Simulation summary

| formula | space group | system | functional | maximum first-shell Co–neighbour separation r_max [Å] | strain averaged over the two transverse directions [%] |
|---|---|---|---|---|---|
| MnCoNi2 | Pmmm | -0.5% [100] uniaxial strain | PBEsol | 2.469 | 0.123 |